Calculated properties

the reaction Al(CH3)3* → Al(CH3)2* + CH3* on Al/Co-terminated CoAl(110) precovered with 3.3 PF3 per nm², 0.91 nm² cell
functional: harmonic transition-state theory on r²SCAN+rVV10//rev-vdW-DF2
remark: the same calculation in rev-vdW-DF2 missed its lab check on clean surfaces' barriers; an adsorbed state may be short-lived; the energy of spin polarization is rev-vdW-DF2's; no saddle, as the path falls straight to the products; the slab's lower magnetic state isn't used; DFT didn't follow the whole path
log10 of the backward rate constant in s⁻¹ (300 °C, per site at unit coverages): -1.3

hydroxylated monoclinic HfO2 (-111) facet with 2.3 terminal OH and 2.3 μ-OH groups per nm², C atom (bonded to 3 H and Si; one of 3 alike) of intact adsorbed SiMe3(OH), coverage 0.76 per nm²
functional: r²SCAN on r²SCAN+rVV10 geometries
Bader charge of C (ground state): -0.74 e
Bader charge of C (with the core hole, counting its charge): -1.39 e
adsorbate's gain of Bader electrons with the core hole (which overstates the charge transfer): 0.08
range of the initial-state C 1s shifts over the like atoms (highest less lowest): 0.15 eV

one adsorbed S atom on an Rh(110) substrate
functional: DFT-PBEsol
remark: not checked against measurements
adsorption energy from the free atom (negative if bound): -6.196 eV

aqueous Si–N bond cleavage in SiF3-NHSiF3 (Si3N4 cluster model) by H2O with the assistance of H3PO4, 3 further explicit waters, etchant at 1 mol/L, associative path
functional: LC-ωPBE-D3(BJ)/SMD//B3LYP-D4
remark: this method missed its lab check; ωB97M-V's Si-N barriers are far below those from measured etch rates
Gibbs energy barrier at 25 °C (largest rise from the reactants or any minimum reached first): 44.4 kJ/mol
log10 of the Eyring rate per bond in s⁻¹ (25 °C, 1 mol/L of etchant): 5.0

extra oxygen atom in an interstitial position near the (001) Si/SiO2 boundary (atomistic model 2), 5.7 Å into the amorphous SiO2 from interface 2, bonded to 1 O + 1 Si at charge 0, bonded to 2 Si at charge -2
functional: HISS
remark: one site in one model; the same calculation in HSE06 missed its lab check
effective correlation energy U (charge -1): -0.48 eV

bare RuAl(110), ordered monolayer of the sulfonic acid C4H10O3S (R-SO3H → RSO3* + ½ H2, R = butyl)
functional: BEEF-vdW on rev-vdW-DF2 geometries
remark: not checked against measurements; r2SCAN+rVV10's magnetism here may be an artefact; a small difference, which magnifies errors
reaction energy per added molecule (on going from 3.19 to 3.99 per nm², negative if favourable): -2.1 eV

a-InZnO (In:Zn = 1:2), Zn atom (neighbours O at 1.94, 1.95 and 1.97 Å; H at 1.69 Å; nearest metal Zn at 2.88 Å; 1.69 Å from the defect) at an O vacancy holding one H (charge +1; as H on metal; the missing O was bonded to 2 In and 2 Zn; nearest metals Zn at 2.0 Å, In at 2.1 Å, Zn at 2.1 Å, In at 2.5 Å and Zn at 2.9 Å)
functional: HSE06 ΔSCF on r²SCAN geometries
remark: not checked against measurements; a learned potential made the glass; without the cell's charged background, about 0.2 eV higher per unit of positive charge
core-level Zn 2p binding-energy shift (relative to its element's mean in the defect-free film): 0.23 eV

CuAu-I ordered In0.5Ga0.5As, H_i–Va_In pair, In and Ga in alternate (001) planes (the real alloy is mostly random), charge -1, Cs symmetry, local vibrational mode: the highest of 3, mainly a stretch of As-H
functional: HSE06 at r²SCAN's lattice
harmonic wavenumber (64-site cell, one k-point): 2127 cm-1

ordered Mg0.125Zn0.875Se (F-43m, #216), K_Mg, an ordered alloy
functional: DFT-HSE06
remark: not checked against measurements
highest stable charge: 1 e
lowest stable charge: -1 e

F-terminated Si(100)-(2×1), one F per dimer atom, etch step F(g) → F (on the site's own Ge), with the surface's Si-Si and Ge-F parted, and Si-F formed (the first reaction of F• near the Ge-Si back bond of (*Si)GeF3; once the site has reacted with 2 F2; Ge in place of the reacting Si atom), 1.18 nm² cell
functional: r²SCAN+rVV10
remark: not checked against measurements
reaction energy (from the separated reactants to the product): -3.63 eV

SiH3N(CH3)2 on the Si-terminated (10-12) surface of NbSi2 precovered with 6.5 Br/nm², 1.53 nm² cell
functional: rev-vdW-DF2
remark: a rough estimate, and no saddle; the path's top lies elsewhere
energy to press the molecule through the layer, relative to the gas: 0.60 eV

the reaction Ru(cyclo[C(CHCH3)CHCHCHCHCH])(chd)* → Ru(chd)* + cyclo[C(CHCH3)CHCHCHCHCH]* on Ru(0001), chd: 1,3-cyclohexadiene
functional: harmonic transition-state theory on rev-vdW-DF2
remark: this method missed its lab check on barriers; the barrier may be too low, as DFT didn't follow the whole path
log10 of the backward rate constant in s⁻¹ (300 °C, per site at unit coverages): 5.3

W substituting for Al at the coincidence interface of Al3Sc(111) with Ta-terminated WC-type TaN(0001), one solute atom per 0.87 nm², matched at 1:4 surface cells, rotated by 0°, TaN strained by -1.6% and -1.6%
functional: DFT-r2SCAN
remark: not checked against measurements; an idealized interface, with no sites tried inside the TaN; the host has moments that may be an artifact; the conductor would break within itself first
free-surface segregation energy from a substitutional site in bulk Al3Sc (negative if bound) (solute on the Al3Sc fracture surface): 0.07 eV

isolated slab of 6 cation layers cut parallel to the (100) plane of β-Ga2O3 (space group C2/m), indexed on a 12.2 × 3.0 × 5.8 Å cell, 2×1 cell, bare, doped with 1 Mg for Ga and 1 interstitial H per 35 Å² cell, dopants in the second cation layer
functional: r²SCAN+rVV10
remark: not checked against measurements
mean effective coordination number of Mg: 5.8
mean bond length of Mg: 2.069 Å
mean Bader charge of Mg: 1.69 e
shortest distance from Mg to H: 2.84 Å
mean change in the bond vectors far from the dopants: 0.01 Å

HfO2/SiO2 on s-Si0.75Ge0.25(001) (pseudomorphic to Si), Si atom (bonded to 1 Cl at 2.07 Å, 2 Si at 2.36 to 2.43 Å and 1 Ge at 2.41 Å; bonded to the added Cl; 0.5 Å into the Si0.75Ge0.25 from the Si0.75Ge0.25/SiO2 interface at the channel's upper face) at a Si dangling bond (backed by two Si and one Ge) with added Cl (charge 0; 0.5 Å into the amorphous SiO2 from the Si0.75Ge0.25/SiO2 interface at the channel's upper face) in a stack
functional: PBEsol ΔSCF on HSE06 geometries
remark: atoms' shifts narrowly missed their lab check; one small model of the interface; the alloy is an ordered stand-in; the frozen core made Si's shifts 12% too large in test molecules
core-level Si 2p binding-energy shift (relative to the same atom without the defect): 0.67 eV
initial-state part of the Si 2p shift (relative to the same atom without the defect): 0.69 eV
final-state (screening) part of the Si 2p shift (relative to the same atom without the defect): -0.02 eV

a-In–Ga–Zn–O with cation ratio In:Ga:Zn = 3:2:1, O atom (bonded to 1 In and 2 Ga; 2.90 Å from the defect) at interstitial H (charge -1; as H on metal; nearest metals In at 1.8 Å, Zn at 2.1 Å, Ga at 2.7 Å, Zn at 3.1 Å and Ga at 3.5 Å)
functional: DFT-r2SCAN
remark: such values missed their lab check; a learned potential made the glass; usually not the lowest form at this charge
quadrupole coupling C_Q of ¹⁷O: 4.88 MHz
field-gradient asymmetry η: 0.46

As-site-doped AlAs (F-43m) with 6.8×10²⁰ S atoms per cm³ (3.12% of that sublattice), periodic array of neutral dopants, at the undoped r2SCAN lattice, no spin-orbit coupling
functional: HSE06 on r²SCAN geometries
remark: not checked against measurements
shift of the valence band edge on doping (aligned at the host's cores): -0.057 eV
spectral weight kept by the valence band edge: 97 %
share of the valence band edge on S: 0.9 %
shift of the conduction band edge on doping (aligned at the host's cores): -0.065 eV
spectral weight kept by the conduction band edge: 97 %
share of the conduction band edge on S: 3.2 %

ordered Hf0.5Zr0.5O2 (Pc, #7), Ta_Hf, net spin 0 μB at charge +1 and 1 μB at charge 0
functional: HSE06 + one-dimensional multiphonon theory
remark: from an extrapolated curve; near or past the s-wave limit, so it only shows fast capture; such values missed their lab check badly, and real capture can be far faster
direct multiphonon capture cross-section at 300 K (electron capture at charge +1): 2.5e-13 cm²
direct multiphonon capture cross-section at 150 K (electron capture at charge +1): 5.2e-13 cm²
direct multiphonon capture cross-section at 450 K (electron capture at charge +1): 1.6e-13 cm²
direct multiphonon capture coefficient at 300 K (electron capture at charge +1): 2.2e-06 cm³/s
activation energy of the capture cross-section near 300 K (electron capture at charge +1): -0.03 eV

wurtzite-type GaN with zinc substituted on 8.33% and zirconium on 8.33% of the cation sites, (0001) film at 0% biaxial strain, one quasi-random Ga40Zn4Zr4N48 cell, uniform polarization reversal through the layered hexagonal structure
functional: r²SCAN+rVV10
volume per cation site (at the transition state): 22.59 Å³
c/a ratio (at the transition state): 1.557
calculated band gap (at the transition state): 1.9 eV

a-InZnO (In:Zn = 1:1), Zn atom (bonded to 4 O; 3.76 Å from the defect) at an O vacancy with one H 4.6 Å away (charge -1; as H on metal; the missing O was bonded to 3 In and 1 Zn; the metals nearest to the vacant site are In at 1.7 Å, In at 2.3 Å, In at 2.5 Å, In at 2.5 Å and Zn at 3.5 Å)
functional: DFT-r2SCAN
remark: such values missed their lab check; a learned potential made the glass; it may ionize in a larger cell; metals trap two of the electrons, and in HSE06 such forms are almost never as stable as charge +1
quadrupole coupling C_Q of ⁶⁷Zn: 25.6 MHz
field-gradient asymmetry η: 0.51

4H-SiC (P63mc) with a substitutional Cd concentration of 3.0×10²¹/cm³ (6.25% of C lattice sites), periodic array of neutral dopants, site beside 4 Si (hexagonal), at the undoped r2SCAN lattice, site symmetry 3m, no spin-orbit coupling
functional: HSE06 on r²SCAN geometries
remark: not checked against measurements; the structure may be peculiar to so small a cell; another form is close in energy, and other methods may prefer it; the conduction band edge is ill-defined
shift on doping of the lowest level into which the conduction band edge splits: -2.753 eV
spectral weight of the lowest level into which the conduction band edge splits: 14 %
shift on doping of the second-lowest level into which the conduction band edge splits: 0.330 eV
spectral weight of the second-lowest level into which the conduction band edge splits: 51 %
shift on doping of the third-lowest level into which the conduction band edge splits: 0.410 eV
spectral weight of the third-lowest level into which the conduction band edge splits: 20 %

GaN (P63mc, #186), interstitial Li atom at an edge-type threading dislocation (a-type), Burgers vector 1/3⟨11-20⟩, line along [0001], glide plane (1-100), core structure: 8 ring, one defect per 10.4 Å of line
functional: HSE06 on r²SCAN geometries
remark: not checked against measurements
most stable charge state (at the core, Fermi level at mid-gap): 1 e
most stable charge state (in the bulk, Fermi level at mid-gap): 1 e
transition level above the bulk valence band (+1/0, at the core): 2.20 eV
transition level above the bulk valence band (0/-1, at the core): 2.22 eV

bare anatase TiO2(101) slab, ordered monolayer of the thiol C6H6S (R-SH → RS* + H*, R = phenyl, H* on a surface anion), 5.17 molecules per nm², 2 per cell
functional: rev-vdW-DF2
remark: not checked against measurements; not every molecule is bonded to the surface; protons moved, so the layer isn't quite the equation's product
reaction energy per molecule (from the uncoated surface and the gas, negative if favourable): -0.74 eV
reaction energy per area (from the uncoated surface and the gas, negative if favourable): -3.8 eV/nm²

InGaZnO4 (P2/m, #10), Va_Zn–N_O pair, with its cations ordered, on the O site with 2 Ga + 2 Zn neighbours at a mean 2.03 Å, net spin 0 μB at charge -1 and 1 μB at charge -2, in a metastable form at charge -1
functional: HISS
remark: one charge is never the lowest (negative U); a lower electronic state was found; such values missed their lab check
emission width at 0 K (electron capture at charge -1): 0.51 eV

interstitial O near the interface of amorphous Al2O3 on bixbyite In2O3(001), 2.7 Å into the amorphous Al2O3 from interface 2, bonded to 1 Al + 1 In + 1 O at charge +2, bonded to 3 Al at charge -2
functional: HISS
remark: one site in one model; the defect moves or rebonds away from this site; its depth differs with its charge; the same calculation in HSE06 missed its lab check
effective correlation energy U (charge 0): 2.00 eV

SiHMe3 adsorbed on hydroxylated bixbyite In2O3(111), with 3.4 bridging OH per nm², coverage 0.56 per nm², reacted: split into SiC3H9 (on O) and H (on O), 1 Si-H bond opened
functional: RPBE-D3//r²SCAN+rVV10
remark: not checked against measurements; electrons probably enter the slab's conduction band, so it's sensitive to the cell and method; other products may be lower
reactive adsorption energy from the gas (negative if exothermic): -1.43 eV

gaseous Ru(OH)2, name: dihydroxoruthenium
functional: G0W0@ωB97X-D3(BJ)//ωB97X-D3(BJ)
remark: not checked against measurements
binding energy of occupied level 1 (counted from the highest, with levels of like energy grouped): 9.0 eV
binding energy of occupied level 2 (counted from the highest, with levels of like energy grouped): 9.2 eV
binding energy of occupied level 3 (counted from the highest, with levels of like energy grouped): 9.7 eV
binding energy of occupied level 4 (counted from the highest, with levels of like energy grouped): 10.8 eV
binding energy of occupied level 5 (counted from the highest, with levels of like energy grouped): 11.1 eV
binding energy of occupied level 6 (counted from the highest, with levels of like energy grouped): 11.2 eV

amorphous Si2N2O with 1.7 NH2, 3.4 OH and 3.4 NH per nm², etch step (*O)2Si(OH)2 + H2O(g) → (*O)Si(OH)3 + *OH (H2O breaking the Si-O back bond, with a neighbouring group of the surface as the proton's relay; once the site has reacted with 1 H2O), at the Si that starts bonded to O at 1.60, O at 1.63, O at 1.63 and O at 1.63 Å, whose 1.63 Å bond breaks, 1.18 nm² cell
functional: transition-state theory on RPBE//r²SCAN+rVV10
remark: r2SCAN+rVV10 missed its lab check on barriers; its edge-sharing tetrahedra may be unusually reactive; one patch of a glass that a learned potential made; one site of one small amorphous model; the surface is metastable, as it has a lower form; this method's largest rise lies between other states
log10 of the rate of crossing the barrier in s⁻¹ (from the gas at 1 Torr, per free site, 250 °C): -2.8
log10 of the rate of crossing the barrier in s⁻¹ (from the gas at 1 Torr, per free site, 600 °C): -0.8
log10 of the rate constant of crossing the barrier in s⁻¹ (from the adsorbed state, 25 °C): -1.3
log10 of the rate constant of crossing the barrier in s⁻¹ (from the adsorbed state, 250 °C): 4.7
log10 of the rate constant of crossing the barrier in s⁻¹ (from the adsorbed state, 600 °C): 8.0

gaseous Hf(CF3)(NMe2)3, name: tris(dimethylamido)(trifluoromethyl)hafnium
functional: r²SCAN-D4//ωB97X-D3(BJ)
remark: not checked against measurements; the ion is at best metastable
anion vertical detachment energy: 1.13 eV

gaseous IrCp(NCMe), name: (acetonitrile)(cyclopentadienyl)iridium
functional: G0W0@ωB97X-D3(BJ)//ωB97X-D3(BJ)
remark: not checked against measurements
binding energy of occupied level 13 (counted from the highest, with levels of like energy grouped): 15.1 eV
binding energy of occupied level 14 (counted from the highest, with levels of like energy grouped): 16.6 eV
binding energy of occupied level 15 (counted from the highest, with levels of like energy grouped): 18.1 eV
binding energy of occupied level 16 (counted from the highest, with levels of like energy grouped): 18.5 eV
binding energy of occupied level 17 (counted from the highest, with levels of like energy grouped): 23.3 eV
binding energy of occupied level 18 (counted from the highest, with levels of like energy grouped): 27.1 eV

gaseous PMe2(SMe), name: (methanethiolato)dimethylphosphine
functional: G0W0@ωB97X-D3(BJ)//ωB97X-D3(BJ)
binding energy of occupied level 1 (counted from the highest, with levels of like energy grouped): 8.7 eV
binding energy of occupied level 2 (counted from the highest, with levels of like energy grouped): 9.1 eV
binding energy of occupied level 3 (counted from the highest, with levels of like energy grouped): 11.3 eV
binding energy of occupied level 4 (counted from the highest, with levels of like energy grouped): 12.1 eV
binding energy of occupied level 5 (counted from the highest, with levels of like energy grouped): 12.5 eV
binding energy of occupied level 6 (counted from the highest, with levels of like energy grouped): 14.2 eV

2H-MoS2 (P63/mmc, #194), Ag_Mo
functional: DFT-HSE06
remark: less sure for a partly filled d or f shell
transition level below conduction band (0/-1): 0.82 eV